First-principles data

formula & space group & system & theory & defect formation enthalpy ΔH$_{f}$ [eV] \\
\hline
Ti$_{2}$NbB$_{4}$ & #71 & neutral point defect $\mathrm{Vac_{B}}$ (3-fold site), 35-atom simulation cell, with respect to the elemental phases & r2SCAN & 2.9 \\